First-principles data

When the band of the Si-O stretch of OH bonded to Si (mixed with the motion of the slab's own bonds; Si-O stretch of O bonded to Mo and Si; the higher in wavenumber of 2 such; 4 modes per cell) at the reacting site after the step O-H* + O-MoOCl3* → (O)2MoOCl2* + HCl (earlier: MoOCl4 binds at O-H and loses Cl as HCl) on a-SiO<sub>2</sub> (4.1 OH/nm²) (1.5 nm² per periodic cell) is calculated with rev-vdW-DF2 (remark: one small patch, and a learned potential made the glass; the product may have lower forms), the bond length averaged over the stretching bonds is 1.624 angstrom.
When the band of the symmetric W-F stretch of F bonded to W (one mode per cell) at the reacting site before the step WF4* → WF3* + F* (earlier: WF6 dissociates at its bond to F, then the fragment gives F to the face) on clean Ru(0001) (1.0 nm² per periodic cell) is calculated with r²SCAN+rVV10, the bond length averaged over the stretching bonds is 1.847 angstrom and the bond-projected interatomic force constant in Cartesian coordinates is 27.5 eV/Å².
We ran r²SCAN+rVV10 on the band of the Si-H stretch of SiH bonded to three Si (one mode per cell) at the reacting site after the step SiH2Cl2(g) → SiH2Cl* + Cl* (at two neighbouring top atoms (bare Si and bare Si)) on otherwise H-covered Si(111) (1.2 nm² cell) (remark: the product may have lower forms) and found that its bond length averaged over the stretching bonds is 1.490 angstrom and its bond-projected interatomic force constant in Cartesian coordinates is 16.3 eV/Å².
We ran GGA-PBEsol on the band of the Hf-O stretch of O bonded to three Hf and Si (one mode per cell) at the reacting site after the step O-H* + SiCl4 → O-SiCl3* + HCl on hydroxylated monoclinic HfO2(-111), with 2.3 terminal OH and 2.3 bridging OH per nm² (1.3 nm² cell) (remark: the product may have lower forms) and found that its bond length averaged over the stretching bonds is 2.303 angstrom.
We ran GGA-PBEsol on the band of the N-H stretch of weakly hydrogen-bonded NH bonded to two Si (one mode per cell) at the reacting site after the step N-H* + Ru(EtCp)(dmpd) → N-Ru(EtCp)* + Hdmpd (dmpd = 2,4-dimethylpentadienyl) on β-Si3N4(0001) with 6.0 NH2 and 6.0 NH per nm² (1.5 nm² cell) (remark: the product may have lower forms) and found that its bond length averaged over the stretching bonds is 1.037 angstrom.
When the band of the Si-O stretch of O bonded to three La and Si (mixed with the symmetric N-C stretch of CH3 bonded to N; the higher in wavenumber of 2 such; one mode per cell) at the reacting site after the step SiMe3(NMe2) → SiMe3* + NMe2* on bare hexagonal La2O3(0001) (1.2 nm² cell) is calculated with r²SCAN+rVV10 (remark: the product may have lower forms), the bond length averaged over the stretching bonds is 1.652 angstrom, the bond-projected interatomic force constant in Cartesian coordinates is 22.8 eV/Å² and the participation of the named motion in the band is 43 %.
We ran r²SCAN+rVV10 on the band of the Al-O stretch of O bonded to three Al and Hf (mixed with the antisymmetric Al-O stretch of O bonded to three Al and Hf; Hf-O stretch of O bonded to three Al and Hf; one mode per cell) at the reacting site after the step HfCl4 → HfCl3* + Cl* on clean alpha-Al<sub>2</sub>O<sub>3</sub> (0001) (1.4 nm² per periodic cell) (remark: other bonds also changed, which the equation doesn't show; the product may have lower forms) and found that its bond length averaged over the stretching bonds is 1.853 angstrom, its bond-projected interatomic force constant in Cartesian coordinates is 5.9 eV/Å² and its participation of the named motion in the band is 32 %.